First-principles data

crystal, space group, system, functional, remark, result
(O2)_i in a-In2O3, -, "next to a cavity, relaxed structure at charge 0: triplet O2 bound to In through one O at 2.50 Å, second O not metal-bound, E_F at CBM, vs. O2(g)", HISS, "a learned potential made the glass; not checked against measurements, and a related check on crystals missed; without dispersion; one site in one model", formation energy (charge 0) 0.90 eV; formation energy (charge -1) -0.56 eV
dissociation of adsorbed BH3 into adsorbed BH2 and H on Cl-precovered Mo(110) (5.3 Cl atoms per nm²), -, periodic surface cell of 1.12 square nanometres, RPBE//rev-vdW-DF2, "not checked against measurements; the layer rearranges into a higher form than its reference, and a lower one may exist", reaction energy (each species adsorbed separately) -0.31 eV
elementary step Al(N(CH3)2)(ads) → Al(ads) + N(CH3)2(ads) on the mixed Al/Co-terminated CoAl(110) surface, -, -, rev-vdW-DF2, this method missed its lab check, activation barrier from the adsorbed reactant 1.17 eV
w-aluminium nitride, -, substitutional platinum on the aluminum site, r2SCAN with HSE06 band edges, "spin-orbit coupling matters here, and is left out; less sure for a partly filled d or f shell; the host's gap may be too narrow", transition level above valence band (+2/+1) 0.85 eV; transition level below conduction band (+2/+1) 4.75 eV; transition level above valence band (+1/0) 1.81 eV; transition level below conduction band (+1/0) 3.79 eV; transition level above valence band (0/-1) 3.02 eV; transition level below conduction band (0/-1) 2.58 eV
α-cristobalite SiO2(101) with 4.9 single silanols per nm², -, "N atom (in C9H23HfN3; bonded to 2 C and Hf; accepting an H bond from O; one of 2 alike) of the adsorbed product of the step O-Hf(NEtMe)3* + H → O-Hf(NEtMe)2(NMeCHMe)* + H2 (earlier: Hf(NEtMe)4 binds at O-H and loses NEtMe as HNEtMe), coverage 0.61 per nm²", r2SCAN+rVV10, the product may have lower forms, shortest bond length N-C 1.47 Å; longest bond length N-C 1.48 Å; bond length N-Hf 2.11 Å; hydrogen-bond length from H to its acceptor (accepted from O) 1.70 Å; height above the adsorbate-free surface's top heavy atom 1.7 Å
gas-phase reaction Al(EtCp)(CH3)2 → AlH(CH3)2 + cyclo[C(CHCH3)CHCHCHCH], -, -, CCSD(T)//PBE0-D3(BJ), "the same calculation in ωB97M-V missed its lab check on main-group barriers; the saddle lies below the separated products; a bond opens before this saddle, over an unknown barrier", activation enthalpy at 298 K (one step) 165.2 kJ/mol
fragmentation Ta(NH)I2(a) → TaI2(a) + NH(a) on (10-11)-oriented ε-TaN with nitrogen termination, -, -, optB88-vdW//rev-vdW-DF2, the same calculation in rev-vdW-DF2 missed its lab check; the saddle has no imaginary mode on a rigid slab, activation barrier from the adsorbed reactant 1.01 eV
amorphous Al2O3 with 7.2 F per nm², -, "F atom (bonded to Al of the surface) of intact adsorbed ClF3, coverage 0.90 per nm²", r2SCAN on r2SCAN+rVV10 geometries, "one small patch, and a learned potential made the glass; the surface is metastable, as it has a lower form; partly dissociated, with a bond stretched by over 18%; a bond of the surface opens", "Bader charge of F (ground state) -0.71 e; Bader charge of F (with the core hole, counting its charge) 0.00 e; adsorbate's gain of Bader electrons with the core hole (which overstates the charge transfer) 0.17"
Si–Si bond cleavage in the SiGe cluster model Si(GeH3)2(OH)-SiH3 by OH⁻ in aqueous solution, -, "plus 3 explicit H2O, etchant conc. 1 M, proceeding associatively", ωB97M-V/SMD//B3LYP-D4, this method missed its lab check; the change with temperature is unreliable, "Gibbs energy barrier at 80 °C (largest rise from the reactants or any minimum reached first) 58.4 kJ/mol; log10 of the Eyring rate per bond in s⁻¹ (80 °C, 1 mol/L of etchant) 4.2"
adsorbed N atom on the Ru(0001) surface, -, "N coverage 5.2 atoms/nm² (3 per cell), most weakly bound adatom at its most stable site, the rest staying adsorbed", rev-vdW-DF2, -, height of N above the clean surface's top atoms 1.13 Å; distance from N to the nearest Ru 1.92 Å; distance from N to the nearest other N of the layer 4.69 Å; Bader charge of N -0.80 e
gas-phase dissociation AlH2Me → AlH2 + CH3, -, -, r2SCAN-D4//ωB97X-D3(BJ), not checked against measurements, bond dissociation energy at 0 K 3.22 eV
rhombohedral lithium metaniobate, "R3c, no. 161", substitutional arsenic on the niobium site, G0W0@r2SCAN + r2SCAN relaxation energies, the host's gap is unsure; the carriers probably lie mostly on the host's atoms; not converged with the cell's size; not checked against measurements, transition level above valence band (0/-2) 3.83 eV
EI fragmentation MoCl(CO)3 + e⁻ → [CO]⁺ + MoCl(CO)2 + 2e⁻ (gas phase), -, -, B2GP-PLYP-D3(BJ)//ωB97X-D3(BJ), not checked against measurements; a ground state's spin is unsure, thermochemical threshold energy at 0 K 16.14 eV
MnP-type ZrTe, Pnma, "r2SCAN structure, axes b < c < a", LAK + Boltzmann transport with a constant mean free path, the same calculation in r2SCAN missed its lab check, apparent carrier density from the size of the mean Hall coefficient at 295 K 0.538 ×10²² cm⁻³; Hall mobility at 295 K per nm of mean free path 2.71 cm²/(V s)
"hydroxylated monoclinic ZrO2(-111), with 4.5 bridging OH per nm²", -, "Cl atom (bonded to Hf; one of 2 alike) of intact adsorbed HfCl4, coverage 0.75 per nm²", HSE06 ΔSCF on r2SCAN+rVV10 geometries, "its lab check passed, but had no case like this; a bond of the surface opens", "core-level Cl 2p3/2 binding energy (from the vacuum level of the adsorbate-free surface, calibrated to one measured line) 203.05 eV"
the gas-phase dissociative ionization e⁻ + GaCl(OEt) → Ga(OEt) + Cl⁺ + 2 e⁻, -, -, ωB97M-V//ωB97X-D3(BJ), not checked against measurements, thermochemical threshold energy at 0 K 15.09 eV